Computed values

According to DFT-PBEsol, Ca2CuNiSi4 (#44) has an enthalpy of formation of -0.5 eV/atom.
At the DFT-r2SCAN level, a substitutional P impurity at the Se site (P_Se) in Ba4SbSe2Br (#139) (substituted fraction x = 1/8) shows a unit-cell edge length a of 6.774 Å, a unit-cell edge length c of 13.64 Å, an average of the 6 shortest interatomic distances from the doping site of 3.292 Å and a change in average atomic volume of -0.582 %.
According to DFT-r2SCAN, Ni substituting for Cu in Ti2Ta2Ru3Cu (R3m) (1 in 4) has an average DOS within approximately ±0.4 eV of the Fermi level of 0.618 states/eV per atom.
At the PBE0 level, ordered In0.125Ga0.875P0.75As0.25 (#8) shows a calculated largest energy gap near the Fermi level of 2.615 eV and a calculated HOMO-LUMO gap of 2.615 eV.
According to vdW-DF2, a substitutional Ga impurity at the Zn site (Ga_Zn) (site 2 of 4) in ordered ZnS0.75Se0.25 (#26) (substituted fraction x = 1/16) (remark: doubtful: it includes the strain energy of another functional's geometry) has a substitutional energy of 1.3 eV.
According to PET-OMat-S (machine-learned potential), the (100) face of Sc2RuZn4 (#129) (10.0 Å thin film) has a γ_surf of 1.3 J/m^2.
At the DFT-r2SCAN level, YLuCu4O8 (#82) shows an enthalpy of formation of -1.9 eV/atom.
At the rVV10 level, a nanosheet of YBiO2I2 (#99) (2 monolayers) (remark: doubtful) shows a VBM depth below vacuum of 6.3 eV.
At the PET-OMAD-S (machine-learned potential) level, Sc3BiTe2 (#139) shows an enthalpy of formation of -1.1 eV/atom.
According to DFT-HSE06, a substitutional Ag impurity at the Pt site (Ag_Pt) (next to 12 Pt) in MgPt7 (#225) (substituted fraction x = 1/28) has a substitutional energy of 0.5 eV.
At the MACE-MPA-0+D3(BJ) (machine-learned potential) level, a substitutional Cl impurity at the S site (Cl_S) (site 3 of 4) in ordered SnS1.6Se0.4 (#164) (substituted fraction x = 1/24) shows a substitutional energy of -0.3 eV.
At the PET-OMat-S (machine-learned potential) level, a neutral Sr monovacancy (V_Sr) in SrFe2P4 (#139) (pure-element reservoirs, 28-atom supercell) shows a defect formation energy of 3.2 eV.
According to DFT-HSE06, Co2Ni5Pt3Cu6 (P1) (remark: doubtful: it includes the strain energy of another functional's geometry) has a ΔE_mix vs. Cm CoNi4Cu3 and Cm CoPt4Cu3 of -64.68 meV atom⁻¹.
According to GAM, the (101) surface of Nb4SiBi2 (I4/mcm) (11.1 Å film) (remark: doubtful: it includes the strain energy of another functional's geometry) has a γ_surf of 1.9 J/m^2.
According to DFT-PBEsol, Hf3NbC2Si2 (#156) has an enthalpy of formation of -0.8 eV/atom.
According to DFT-r2SCAN, Sr3ZnIn (#63) has an average DOS within approximately ±0.2 eV of the Fermi level of 0.588 states/eV per atom.
According to DFT-HSE06, the (010) face of Ti5V3C2N2 (#8) (3.4 Å thin film) (remark: doubtful: it includes the strain energy of another functional's geometry) has a γ_surf of 2.6 J/m^2.
According to DFT-r2SCAN, NaSr3PbB3N6 (#166) has an electron effective mass of 0.62 m_0.
According to DFT-r2SCAN, Nb2C (#164) has an average DOS within approximately ±0.2 eV of the Fermi level of 0.326 states/eV per atom.
At the PET-OMAD-S (machine-learned potential) level, the (100) face of ordered Ga0.8Al0.2P0.8As0.2 (#119) (7.8 Å thin film) shows a γ_surf of 0.8 J/m^2.
At the DFT-r2SCAN level, the (010) face of CaIr2B2 (#70) (4.6 Å thin film) shows a γ_surf of 1.9 J/m^2.
According to DFT-PBEsol, KNaPuCl6 (#8) has an enthalpy of formation of -1.8 eV/atom.
According to DFT-r2SCAN, a substitutional Zn impurity at the Pt site (Zn_Pt) (next to 4 Ag and 8 Pt) in ZrPt6Ag (#123) (dopant: Zn, 4.17%) has a unit-cell edge length a of 3.997 Å, a unit-cell edge length c of 7.970 Å, an average of the 12 shortest interatomic distances from the doping site of 2.815 Å and a change in average atomic volume of -0.199 %.
According to DFT-r2SCAN, Pd2Te3 (#166) has an average DOS within approximately ±0.4 eV of the Fermi level of 0.530 states/eV per atom.